Calculated properties

## Co (space group Fm-3m), free-standing 1.27 nm diameter [110] nanowire, 30 atoms per repeat
r2SCAN on rescaled PBEsol geometries results
remark: not checked against measurements
excess energy over the bulk crystal (0 K): 0.556 eV/atom
excess energy per nominal surface area (0 K): 2.65 J/m²

## TaC (space group Fm-3m), free-standing 1.34 nm thick (100) film, 6 atomic layers
PBEsol on rescaled r2SCAN geometries results
remark: not checked against measurements
excess energy over the bulk crystal (0 K): 0.179 eV/atom
excess energy per nominal surface area (0 K): 1.74 J/m²

## hexagonal Re (rhenium) (space group P63/mmc, No. 194), free-standing 0.74 nm diameter [2-1-10] nanowire, 8 atoms/cell
RPBE on rescaled r2SCAN geometries results
remark: not checked against measurements; partly reconstructed from the ideal cut
excess energy over the bulk crystal (0 K): 1.582 eV/atom
excess energy per nominal surface area (0 K): 3.12 J/m²

## cubic PtAl2 (platinum dialuminide) (space group Fm-3m, No. 225), free-standing 1.05 nm diameter [110] nanowire, wire stoichiometry Al14Pt7, 21 atoms in the 1D unit cell
DFT (r2SCAN) results
remark: not checked against measurements; partly reconstructed from the ideal cut
excess energy over the bulk crystal (0 K): 0.608 eV/atom
excess energy per nominal surface area (0 K): 1.49 J/m²

## cubic Ta (tantalum) (space group Im-3m, No. 229), free-standing 1.54 nm diameter [110] nanowire, 48 atoms/cell
RPBE on rescaled r2SCAN geometries results
remark: not checked against measurements
excess energy over the bulk crystal (0 K): 0.747 eV/atom
excess energy per nominal surface area (0 K): 2.50 J/m²

## cubic TaN (tantalum nitride) (space group Fm-3m, No. 225), free-standing 1.14 nm thick (111) film, 9 atomic layers, symmetric Ta termination
PBEsol on rescaled r2SCAN geometries results
remark: not checked against measurements
excess energy over the bulk crystal (0 K, surplus atoms referred to Ta metal): 0.302 eV/atom
excess energy per nominal surface area (0 K, surplus atoms referred to Ta metal): 2.62 J/m²

## Cu2Al3 (space group P-3m1), free-standing 0.74 nm diameter [10-10] nanowire, 21 atoms per repeat, as Al13Cu8
PBEsol on rescaled r2SCAN geometries results
remark: not checked against measurements; partly reconstructed from the ideal cut
excess energy over the bulk crystal (0 K, surplus atoms referred to Al metal): 0.675 eV/atom
excess energy per nominal surface area (0 K, surplus atoms referred to Al metal): 1.38 J/m²

## Mo3Si (space group Pm-3n), free-standing 1.41 nm thick (100) film, 11 atomic layers, both faces Mo/Si-terminated
RPBE on rescaled r2SCAN geometries results
remark: not checked against measurements
excess energy over the bulk crystal (0 K, surplus atoms referred to diamond Si): 0.273 eV/atom
excess energy per nominal surface area (0 K, surplus atoms referred to diamond Si): 2.07 J/m²

## Ru2Al3 (space group I4/mmm), free-standing 0.36 nm thick (101) film, 6 atomic layers, both faces Al-terminated and cut 0.58 Å above the next Al layer
PBEsol on rescaled r2SCAN geometries results
remark: not checked against measurements; partly reconstructed from the ideal cut
excess energy over the bulk crystal (0 K, surplus atoms referred to Al metal): 0.833 eV/atom
excess energy per nominal surface area (0 K, surplus atoms referred to Al metal): 1.79 J/m²

## cubic AuAl2 (purple plague) (space group Fm-3m, No. 225), free-standing 2.9 nm thick (100) film, 19 atomic layers, symmetric Al termination
RPBE on rescaled r2SCAN geometries results
remark: not checked against measurements
excess energy over the bulk crystal (0 K, surplus atoms referred to Al metal): 0.112 eV/atom
excess energy per nominal surface area (0 K, surplus atoms referred to Al metal): 1.40 J/m²

## Mo3Al (space group Pm-3n), free-standing 0.81 nm diameter [110] nanowire, 24 atoms per repeat, as Al6Mo18
PBEsol on rescaled r2SCAN geometries results
remark: not checked against measurements
excess energy over the bulk crystal (0 K): 1.469 eV/atom
excess energy per nominal surface area (0 K): 3.19 J/m²

## orthorhombic ZrSi2 (zirconium disilicide) (space group Cmcm, No. 63), free-standing 1.32 nm diameter [100] nanowire, wire stoichiometry Zr10Si20, 30 atoms in the 1D unit cell
RPBE on rescaled r2SCAN geometries results
remark: not checked against measurements; partly reconstructed from the ideal cut
excess energy over the bulk crystal (0 K): 0.481 eV/atom
excess energy per nominal surface area (0 K): 1.49 J/m²

## trigonal Ta2N (ditantalum nitride) (space group P-3m1, No. 164), free-standing 3.92 nm thick (0001) film, atomic layers: 24, termination: Ta on N (both surfaces), as-cut outer layer spacing: 1.26 Å
PBEsol on rescaled r2SCAN geometries results
remark: not checked against measurements
excess energy over the bulk crystal (0 K): 0.135 eV/atom
excess energy per nominal surface area (0 K): 3.20 J/m²

## Ta2Si (space group I4/mcm), free-standing 0.29 nm thick (110) film, 3 atomic layers, both faces Ta-terminated and cut 0.75 Å above the next Si layer
DFT (r2SCAN) results
remark: not checked against measurements; the relaxation wasn't fully converged; magnetic here, unlike the bulk, perhaps spuriously
excess energy over the bulk crystal (0 K, surplus atoms referred to diamond Si): 1.699 eV/atom
excess energy per nominal surface area (0 K, surplus atoms referred to diamond Si): 2.47 J/m²

## hexagonal VSi2 (vanadium disilicide) (space group P6222, No. 180), free-standing 0.41 nm thick (10-11) film, 9 atomic planes, both surfaces truncated at the Si plane 0.60 Å above the next Si plane
RPBE on rescaled r2SCAN geometries results
remark: not checked against measurements
excess energy over the bulk crystal (0 K, surplus atoms referred to diamond Si): 0.704 eV/atom
excess energy per nominal surface area (0 K, surplus atoms referred to diamond Si): 1.80 J/m²

## orthorhombic IrSi (iridium monosilicide) (space group Pnma, No. 62), free-standing 3.14 nm thick (001) film, atomic layers: 40, termination: Si on Ir (both surfaces), as-cut outer layer spacing: 0.89 Å
DFT (r2SCAN) results
remark: not checked against measurements
excess energy over the bulk crystal (0 K): 0.134 eV/atom
excess energy per nominal surface area (0 K): 2.38 J/m²

## orthorhombic TiSi2 (titanium disilicide) (space group Cmcm, No. 63), free-standing 1.82 nm thick (110) film, 32 atomic planes, both surfaces truncated at the Si plane 0.40 Å above the next Si plane
DFT (r2SCAN) results
remark: not checked against measurements
excess energy over the bulk crystal (0 K, surplus atoms referred to diamond Si): 0.181 eV/atom
excess energy per nominal surface area (0 K, surplus atoms referred to diamond Si): 1.86 J/m²

## tetragonal Os2Al3 (space group I4/mmm, No. 139), free-standing 0.44 nm diameter [110] nanowire, wire stoichiometry Al3Os2, 5 atoms in the 1D unit cell
RPBE on rescaled r2SCAN geometries results
remark: not checked against measurements; partly reconstructed from the ideal cut
excess energy over the bulk crystal (0 K): 1.712 eV/atom
excess energy per nominal surface area (0 K): 2.18 J/m²

## hexagonal Al3Ir (space group P63/mmc, No. 194), free-standing 0.46 nm thick (10-10) film, 4 atomic layers, symmetric Al termination
DFT (r2SCAN) results
remark: not checked against measurements; partly reconstructed from the ideal cut
excess energy over the bulk crystal (0 K, surplus atoms referred to Al metal): 0.628 eV/atom
excess energy per nominal surface area (0 K, surplus atoms referred to Al metal): 1.52 J/m²

## Pt2Al3 (space group P-3m1), free-standing 0.98 nm diameter [2-1-10] nanowire, 20 atoms per repeat, as Al12Pt8
DFT (r2SCAN) results
remark: not checked against measurements; partly reconstructed from the ideal cut
excess energy over the bulk crystal (0 K): 0.788 eV/atom
excess energy per nominal surface area (0 K): 1.95 J/m²

## TaAs (space group I41md), free-standing 1.62 nm diameter [110] nanowire, 58 atoms per repeat, as Ta29As29
PBEsol on rescaled r2SCAN geometries results
remark: not checked against measurements; partly reconstructed from the ideal cut; a lower structure may have been missed
excess energy over the bulk crystal (0 K): 0.470 eV/atom
excess energy per nominal surface area (0 K): 1.78 J/m²

## tetragonal Al3Zr (zirconium trialuminide) (space group I4/mmm, No. 139), free-standing 1.08 nm thick (001) film, D0₂₃ structure, symmetric Al-terminated slab of 7 layers, cut 2.14 Å above the next layer containing both Al and Zr
DFT (r2SCAN) results
remark: not checked against measurements
excess energy over the bulk crystal (0 K, surplus atoms referred to Al metal): 0.280 eV/atom
excess energy per nominal surface area (0 K, surplus atoms referred to Al metal): 1.40 J/m²

## cubic PtAl (space group P213, No. 198), free-standing 4.88 nm thick (100) film, 40 atomic layers thick, both Al/Pt surface layers 0.92 Å above the subsurface Al/Pt layer as cut
PBEsol on rescaled r2SCAN geometries results
remark: not checked against measurements
excess energy over the bulk crystal (0 K): 0.061 eV/atom
excess energy per nominal surface area (0 K): 1.64 J/m²

## hexagonal Pd2Si (palladium silicide) (space group P-62m, No. 189), free-standing 0.87 nm diameter [2-1-10] nanowire, wire stoichiometry Pd18Si9, 27 atoms in the 1D unit cell
RPBE on rescaled r2SCAN geometries results
remark: not checked against measurements; partly reconstructed from the ideal cut
excess energy over the bulk crystal (0 K): 0.539 eV/atom
excess energy per nominal surface area (0 K): 1.29 J/m²